Relaxed structures from a DFT study of B on Ga's site at the perfect screw dislocation in GaAs (F-43m)

They can include metastable forms and reference structures, such as a clean host or a free molecule. Learned potentials proposed many of the starting structures, and made any amorphous part.

The defect in the dipole's cell (As288BGa287, charge -1, net moment 1 μB), relaxed in r2SCAN:
576
Lattice="21.2493 -19.6576 2.0034 20.655 19.6576 -2.0062 0 0 16.0337" pbc="T T T"
Ga 30.109 10.226 -0.969
As 27.778 9.461 -0.757
Ga 13.839 6.896 -0.679
As 13.841 9.35 -0.747
As 25.465 6.182 -0.567
Ga 16.157 10.18 -0.597
Ga 23.127 10.258 -0.567
As 16.154 12.633 -0.556
Ga 25.432 13.552 -0.59
As 18.512 6.123 -0.505
Ga 20.824 6.963 -0.488
As 20.812 9.419 -0.528
As 23.115 12.715 -0.504
Ga 18.462 13.475 -0.47
Ga 18.543 3.67 -0.362
As 18.438 15.927 -0.317
Ga 20.735 16.782 -0.289
Ga 40.727 0.399 0.029
As 20.652 19.232 -0.02
Ga 5.786 0.481 0.116
B 29.94 0.601 0.056
As 25.746 -3.602 0.375
Ga 14.125 -2.956 0.382
As 5.686 2.923 0.387
Ga 35.979 3.608 0.449
Ga 28.08 -2.741 0.468
As 33.671 2.751 0.642
Ga 8.002 3.699 0.619
As 11.855 -3.885 0.694
As 8.009 6.165 0.731
As 30.406 -6.948 0.823
Ga 11.812 -6.301 0.775
Ga 31.287 6.934 0.906
As 10.335 9.409 0.977
As 31.291 9.397 0.982
As 9.461 -6.974 1.121
Ga 10.329 6.948 1.059
Ga 32.721 -6.158 1.174
As 32.714 -3.694 1.234
As 28.947 6.22 1.188
Ga 12.664 10.19 1.209
As 12.727 2.786 1.329
Ga 28.943 3.794 1.275
Ga 26.621 10.268 1.294
As 15.017 6.095 1.373
Ga 24.306 6.995 1.447
As 17.324 9.379 1.427
As 24.298 9.452 1.421
As 26.619 12.733 1.366
Ga 14.976 13.457 1.431
Ga 7.04 -2.771 1.531
Ga 15.031 3.636 1.519
As 21.993 6.154 1.524
Ga 17.333 6.924 1.475
Ga 19.637 10.217 1.477
As 19.624 12.672 1.531
Ga 21.934 13.513 1.526
As 4.74 -3.645 1.59
Ga 35.033 -2.924 1.578
As 26.652 2.911 1.572
As 10.713 -0.569 1.661
As 19.714 2.85 1.678
Ga 22.018 3.698 1.662
As 21.896 15.966 1.687
As 34.906 -0.489 1.933
Ga 12.947 0.37 1.917
Ga 26.698 0.446 1.891
As 17.511 -0.452 2.023
As 24.407 -0.386 1.954
Ga 2.275 0.436 2.011
Ga 19.807 0.402 1.968
Ga 37.218 0.365 2.011
As 6.955 -0.334 2.099
As 20.002 -16.809 2.302
Ga 22.304 -15.954 2.313
As 22.212 -3.684 2.278
Ga 17.574 -2.905 2.272
Ga 24.518 -2.825 2.314
Ga 30.187 0.597 2.336
As 22.282 -13.499 2.447
As 19.929 -6.985 2.439
Ga 22.241 -6.137 2.439
As 15.273 -3.755 2.403
As 37.161 2.807 2.405
Ga 4.53 3.732 2.408
Ga 17.621 -12.745 2.497
Ga 24.592 -12.659 2.516
As 17.62 -10.286 2.545
As 24.593 -10.201 2.543
Ga 19.934 -9.442 2.491
Ga 15.28 -6.21 2.539
As 15.306 -13.586 2.602
As 26.913 -6.901 2.593
As 29.282 -3.633 2.58
Ga 10.613 -2.916 2.614
Ga 26.905 -9.354 2.671
As 9.174 3.014 2.721
Ga 12.964 -9.488 2.762
As 12.97 -7.035 2.774
Ga 29.241 -6.09 2.765
Ga 32.465 3.636 2.76
As 32.477 6.1 2.845
Ga 30.116 10.233 3.04
Ga 9.074 0.608 3.069
As 11.522 6.113 3.133
As 33.912 -7.016 3.199
Ga 8.291 -6.106 3.191
Ga 31.591 -2.88 3.246
As 30.14 2.921 3.17
Ga 11.524 3.645 3.228
Ga 13.84 6.926 3.334
Ga 27.799 6.971 3.263
As 13.829 9.388 3.266
As 27.792 9.436 3.264
As 8.316 -3.633 3.365
As 25.472 6.184 3.443
Ga 16.151 10.196 3.413
Ga 23.123 10.25 3.442
Ga 25.428 13.543 3.41
As 18.505 6.113 3.502
Ga 20.818 6.956 3.518
As 20.809 9.412 3.479
As 16.139 12.65 3.452
As 23.113 12.707 3.502
Ga 18.45 13.486 3.542
As 36.21 -3.75 3.577
As 16.219 2.812 3.583
Ga 18.532 3.657 3.646
Ga 25.491 3.73 3.563
Ga 38.509 -2.906 3.703
Ga 3.541 -2.836 3.654
As 23.19 2.885 3.683
As 18.416 15.94 3.696
Ga 20.718 16.789 3.726
As 28.056 -0.291 3.823
Ga 23.285 0.434 3.948
As 31.569 -0.562 3.98
As 38.439 -0.457 3.967
As 3.382 -0.396 3.998
As 20.992 -0.42 3.986
Ga 16.269 0.372 3.965
Ga 40.73 0.398 4.015
As 20.625 19.238 4.007
As 13.94 -0.483 4.068
Ga 33.815 0.315 4.056
Ga 5.649 0.439 4.08
As 23.477 -16.772 4.293
Ga 18.814 -16.004 4.339
As 18.747 -3.725 4.288
Ga 21.05 -2.87 4.254
Ga 18.766 -6.179 4.437
As 25.718 -3.626 4.372
Ga 14.08 -2.929 4.388
Ga 28.02 -2.717 4.402
As 5.707 2.909 4.397
As 18.796 -13.545 4.48
As 25.761 -13.471 4.527
Ga 21.108 -12.698 4.46
As 21.106 -10.24 4.498
Ga 23.421 -9.394 4.531
As 16.457 -7.022 4.528
As 23.419 -6.936 4.468
Ga 35.953 3.614 4.474
Ga 16.457 -9.478 4.567
Ga 25.736 -6.083 4.553
Ga 14.142 -12.767 4.653
Ga 28.074 -12.645 4.695
As 14.146 -10.313 4.716
As 28.078 -10.193 4.698
As 11.746 -3.667 4.679
As 33.654 2.755 4.657
Ga 7.995 3.837 4.679
As 30.413 -6.95 4.838
Ga 11.761 -6.154 4.774
As 7.987 6.26 4.753
Ga 30.403 -9.403 4.928
Ga 31.287 6.921 4.913
As 10.337 9.424 4.987
As 31.289 9.387 4.988
As 9.453 -6.957 5.137
Ga 10.332 6.966 5.065
Ga 32.756 -6.236 5.191
As 32.772 -3.819 5.25
As 28.981 6.095 5.214
Ga 12.66 10.209 5.247
Ga 28.988 3.603 5.321
Ga 26.613 10.272 5.292
As 12.721 2.736 5.367
As 15.011 6.079 5.378
As 17.322 9.377 5.43
As 24.296 9.444 5.428
As 26.605 12.727 5.373
Ga 7.059 -2.813 5.505
Ga 15.029 3.613 5.535
As 21.991 6.152 5.529
Ga 17.329 6.918 5.482
Ga 24.304 6.987 5.455
Ga 19.638 10.217 5.483
As 19.627 12.674 5.534
Ga 14.973 13.459 5.456
Ga 21.939 13.518 5.531
As 4.745 -3.66 5.589
Ga 35.047 -2.938 5.596
As 26.651 2.901 5.569
Ga 9.039 0.556 5.676
As 19.714 2.849 5.681
Ga 22.018 3.697 5.663
As 21.906 15.974 5.688
Ga 26.806 0.456 5.8
Ga 19.798 0.398 5.934
As 17.51 -0.461 5.964
As 35.064 -0.499 5.974
As 6.83 -0.391 6.03
As 24.477 -0.382 5.971
Ga 37.317 0.359 6.028
Ga 12.855 0.329 6.132
Ga 2.267 0.435 6.058
As 20 -16.811 6.306
Ga 22.302 -15.962 6.316
As 22.22 -3.681 6.293
Ga 17.566 -2.909 6.264
Ga 24.528 -2.823 6.321
Ga 22.244 -6.136 6.45
As 15.266 -3.762 6.382
As 37.178 2.802 6.403
Ga 4.526 3.73 6.391
As 22.284 -13.505 6.453
Ga 17.621 -12.742 6.51
Ga 24.595 -12.659 6.525
Ga 19.935 -9.44 6.503
As 19.931 -6.982 6.452
Ga 15.278 -6.217 6.533
As 15.309 -13.58 6.621
As 17.622 -10.282 6.559
As 24.591 -10.204 6.55
As 26.909 -6.915 6.596
As 29.239 -3.617 6.559
Ga 12.96 -9.49 6.737
Ga 26.91 -9.372 6.674
As 12.961 -7.033 6.722
As 9.169 2.872 6.653
Ga 29.227 -6.072 6.763
Ga 10.611 -3.017 6.826
Ga 32.427 3.612 6.8
As 32.46 6.087 6.86
As 31.656 -0.506 7.002
Ga 30.11 10.222 7.046
As 10.698 -0.591 7.084
As 11.507 6.108 7.134
Ga 8.271 -6.115 7.209
Ga 31.568 -2.915 7.159
Ga 11.479 3.645 7.202
Ga 27.79 6.983 7.227
As 33.902 -6.996 7.262
Ga 13.837 6.903 7.338
As 13.837 9.36 7.27
As 27.785 9.438 7.25
As 8.274 -3.656 7.403
As 30.122 2.831 7.35
As 25.475 6.168 7.444
Ga 16.154 10.185 7.421
Ga 23.129 10.256 7.447
Ga 25.435 13.546 7.424
As 18.515 6.121 7.509
Ga 20.827 6.96 7.526
As 20.814 9.417 7.486
As 16.148 12.639 7.46
As 23.117 12.714 7.511
Ga 18.457 13.479 7.549
As 36.198 -3.75 7.612
As 16.245 2.815 7.597
Ga 25.497 3.711 7.586
Ga 38.495 -2.905 7.73
Ga 3.556 -2.83 7.655
As 23.185 2.883 7.685
Ga 18.545 3.668 7.653
As 18.429 15.932 7.7
Ga 20.728 16.784 7.729
Ga 23.247 0.432 7.921
As 38.418 -0.458 8.031
As 3.478 -0.385 8.012
As 20.946 -0.421 7.98
As 27.8 -0.383 7.956
Ga 33.748 0.299 7.971
Ga 16.439 0.379 7.967
As 20.64 19.233 7.999
As 14.195 -0.505 8.055
Ga 40.704 0.397 8.052
Ga 5.783 0.481 8.133
As 23.469 -16.77 8.305
Ga 18.819 -15.998 8.346
As 18.727 -3.721 8.293
Ga 21.031 -2.87 8.256
Ga 18.754 -6.177 8.444
As 25.703 -3.654 8.389
Ga 14.127 -2.956 8.398
Ga 30.018 0.511 8.413
As 5.685 2.923 8.404
As 18.803 -13.543 8.487
As 25.762 -13.47 8.539
Ga 21.112 -12.7 8.465
As 21.107 -10.244 8.505
Ga 23.42 -9.401 8.54
As 16.442 -7.017 8.538
As 23.413 -6.947 8.478
Ga 28.017 -2.8 8.46
Ga 35.968 3.606 8.466
Ga 16.445 -9.475 8.576
Ga 25.728 -6.105 8.56
Ga 8.001 3.7 8.636
Ga 14.125 -12.757 8.663
Ga 28.07 -12.624 8.739
As 14.124 -10.29 8.725
As 28.077 -10.175 8.725
As 11.856 -3.885 8.71
As 33.671 2.736 8.653
As 8.008 6.167 8.747
As 30.404 -6.929 8.842
Ga 11.813 -6.302 8.791
Ga 30.408 -9.392 8.939
Ga 31.292 6.944 8.925
As 10.334 9.411 8.993
As 31.294 9.405 9.002
As 9.462 -6.977 9.137
Ga 10.329 6.949 9.075
Ga 32.708 -6.119 9.22
As 28.944 6.248 9.23
Ga 12.662 10.195 9.23
As 32.684 -3.641 9.31
As 12.728 2.784 9.344
Ga 28.953 3.827 9.3
Ga 26.627 10.256 9.304
As 15.019 6.092 9.385
As 17.326 9.377 9.439
As 24.301 9.446 9.434
As 26.622 12.723 9.379
Ga 7.041 -2.773 9.546
Ga 15.033 3.634 9.533
As 21.998 6.15 9.537
Ga 17.335 6.922 9.489
Ga 24.313 6.989 9.458
Ga 19.64 10.215 9.49
As 19.627 12.67 9.543
Ga 14.978 13.455 9.455
Ga 21.936 13.512 9.539
As 4.742 -3.648 9.603
Ga 35.015 -2.925 9.618
As 26.664 2.904 9.589
As 10.715 -0.57 9.678
As 19.717 2.848 9.693
Ga 22.022 3.693 9.675
As 21.899 15.965 9.699
Ga 12.95 0.369 9.933
Ga 26.601 0.434 9.893
As 17.517 -0.452 10.039
As 34.89 -0.487 9.998
As 24.336 -0.399 9.99
Ga 2.267 0.435 10.029
Ga 19.816 0.401 9.983
As 6.957 -0.336 10.114
Ga 37.203 0.369 10.059
As 19.996 -16.809 10.318
Ga 22.3 -15.956 10.329
As 22.197 -3.693 10.296
Ga 17.577 -2.904 10.289
Ga 24.499 -2.839 10.326
As 15.275 -3.753 10.42
As 37.16 2.813 10.421
Ga 4.529 3.731 10.425
As 22.28 -13.501 10.464
Ga 17.621 -12.746 10.514
Ga 24.592 -12.66 10.534
Ga 19.932 -9.445 10.508
As 19.923 -6.989 10.456
Ga 22.233 -6.145 10.456
As 15.308 -13.585 10.617
As 17.619 -10.287 10.562
As 24.592 -10.202 10.561
As 26.911 -6.899 10.612
Ga 15.283 -6.207 10.556
As 29.261 -3.613 10.608
Ga 10.614 -2.918 10.63
Ga 26.906 -9.353 10.69
As 9.174 3.013 10.737
Ga 12.967 -9.482 10.78
As 12.972 -7.03 10.792
Ga 29.242 -6.08 10.789
Ga 32.475 3.632 10.77
As 32.473 6.098 10.865
Ga 29.998 0.616 10.962
Ga 9.076 0.607 11.084
As 11.523 6.11 11.147
Ga 30.115 10.235 11.06
As 33.91 -7.008 11.226
Ga 8.292 -6.109 11.206
Ga 11.524 3.643 11.243
As 30.121 3.021 11.274
Ga 13.843 6.917 11.347
Ga 27.791 6.984 11.299
As 13.835 9.376 11.276
As 27.789 9.446 11.291
As 8.316 -3.635 11.38
Ga 31.546 -2.861 11.375
Ga 16.156 10.188 11.427
Ga 25.43 13.54 11.422
As 18.506 6.111 11.517
As 25.469 6.184 11.462
Ga 20.82 6.954 11.531
As 20.811 9.41 11.492
Ga 23.125 10.248 11.455
As 16.149 12.642 11.466
As 23.115 12.704 11.516
As 36.21 -3.751 11.603
As 16.22 2.811 11.598
Ga 25.491 3.731 11.574
Ga 18.459 13.481 11.556
Ga 38.509 -2.906 11.727
Ga 3.544 -2.838 11.667
As 23.189 2.886 11.703
Ga 18.533 3.655 11.661
As 18.429 15.935 11.707
Ga 20.728 16.788 11.739
As 27.879 -0.326 11.891
As 38.431 -0.456 12.004
As 3.384 -0.398 12.01
As 20.98 -0.422 12.018
Ga 16.272 0.371 11.981
Ga 23.266 0.438 11.992
Ga 40.727 0.398 12.041
As 20.639 19.236 12.02
As 13.942 -0.483 12.085
Ga 33.835 0.346 12.127
Ga 5.651 0.438 12.093
As 23.474 -16.772 12.309
As 18.744 -3.726 12.308
Ga 21.046 -2.871 12.277
Ga 18.815 -16.002 12.357
As 25.684 -3.637 12.396
Ga 14.081 -2.929 12.405
Ga 27.982 -2.759 12.44
As 31.58 -0.536 12.411
As 5.707 2.907 12.412
As 18.796 -13.545 12.498
As 25.76 -13.472 12.545
Ga 21.108 -12.699 12.478
As 21.103 -10.242 12.515
Ga 23.418 -9.398 12.548
As 16.456 -7.023 12.547
As 23.41 -6.941 12.486
Ga 18.765 -6.18 12.456
Ga 35.969 3.621 12.49
Ga 16.456 -9.479 12.584
Ga 25.725 -6.094 12.57
Ga 14.14 -12.768 12.666
Ga 28.074 -12.647 12.713
As 14.146 -10.314 12.734
As 28.077 -10.194 12.718
As 11.747 -3.666 12.697
As 33.663 2.769 12.678
Ga 7.995 3.834 12.695
Ga 11.761 -6.153 12.793
As 7.987 6.256 12.77
Ga 30.404 -9.41 12.945
As 30.412 -6.954 12.858
Ga 31.278 6.92 12.935
As 10.34 9.414 13.001
As 31.287 9.385 13.009
Ga 10.334 6.958 13.08
As 9.453 -6.955 13.156
Ga 32.754 -6.247 13.225
As 32.773 -3.819 13.315
As 28.965 6.123 13.27
Ga 12.668 10.183 13.257
Ga 26.607 10.283 13.313
As 12.721 2.735 13.383
Ga 28.969 3.637 13.391
As 15.013 6.075 13.393
As 17.325 9.373 13.446
As 24.293 9.447 13.446
As 26.602 12.736 13.392
Ga 7.061 -2.814 13.52
As 21.986 6.155 13.547
Ga 17.331 6.915 13.498
Ga 24.298 6.99 13.473
Ga 19.641 10.214 13.498
As 19.632 12.671 13.549
Ga 14.986 13.445 13.468
Ga 21.944 13.515 13.546
As 4.748 -3.662 13.602
Ga 35.058 -2.949 13.628
As 26.635 2.924 13.599
Ga 15.03 3.61 13.551
Ga 9.039 0.555 13.691
As 19.711 2.849 13.699
Ga 22.015 3.701 13.682
As 21.912 15.972 13.703
Ga 26.788 0.49 13.904
As 17.504 -0.461 13.987
As 35.06 -0.507 14.021
As 6.831 -0.391 14.044
As 24.474 -0.373 14.02
Ga 19.789 0.399 13.962
Ga 12.854 0.329 14.148
Ga 2.277 0.436 14.072
Ga 37.321 0.366 14.071
As 20.001 -16.81 14.323
Ga 22.303 -15.962 14.334
As 22.22 -3.677 14.317
Ga 17.564 -2.91 14.284
As 15.264 -3.764 14.401
Ga 24.526 -2.814 14.356
As 37.184 2.807 14.423
Ga 4.527 3.729 14.407
As 22.284 -13.505 14.47
Ga 17.622 -12.74 14.528
Ga 24.595 -12.661 14.543
Ga 19.936 -9.438 14.522
As 19.932 -6.981 14.471
Ga 22.245 -6.132 14.471
As 15.308 -13.578 14.638
As 17.622 -10.281 14.577
As 24.589 -10.205 14.568
As 26.901 -6.921 14.614
Ga 15.277 -6.219 14.552
As 29.205 -3.645 14.579
Ga 26.907 -9.378 14.693
As 12.96 -7.035 14.74
As 9.169 2.87 14.669
Ga 12.958 -9.493 14.756
Ga 29.221 -6.102 14.787
Ga 10.611 -3.017 14.844
Ga 32.39 3.548 14.817
As 32.429 6.039 14.876
As 10.697 -0.591 15.1
As 31.473 -0.46 15.126
Ga 8.27 -6.112 15.227
Ga 31.507 -2.94 15.197
Ga 11.48 3.643 15.219
As 11.507 6.105 15.152
As 33.921 -7.027 15.267
Ga 27.774 7.014 15.258
As 8.273 -3.654 15.421
As 30.075 2.655 15.394
As 36.223 -3.764 15.624
As 16.243 2.817 15.616
Ga 25.481 3.728 15.612
Ga 38.517 -2.912 15.741
Ga 3.561 -2.831 15.67
As 23.176 2.887 15.706
As 38.45 -0.465 16.042
As 3.484 -0.386 16.027
As 20.944 -0.419 16.006
As 28.025 -0.261 15.966
Ga 33.737 0.345 15.968
Ga 16.433 0.381 15.986
Ga 23.243 0.436 15.96
As 14.19 -0.505 16.074
As 23.471 -16.77 16.322
As 18.726 -3.723 16.313
Ga 21.03 -2.868 16.279
Ga 18.829 -15.995 16.365
As 18.806 -13.539 16.504
Ga 21.117 -12.693 16.483
As 21.114 -10.235 16.523
As 23.431 -6.926 16.496
Ga 18.751 -6.18 16.463
As 25.762 -13.472 16.556
Ga 16.437 -9.487 16.594
Ga 23.429 -9.386 16.558
As 16.438 -7.025 16.556
Ga 25.751 -6.07 16.578
Ga 14.105 -12.786 16.681
As 14.113 -10.312 16.742
As 28.076 -10.18 16.741
Ga 28.07 -12.629 16.756
Ga 30.41 -9.406 16.954
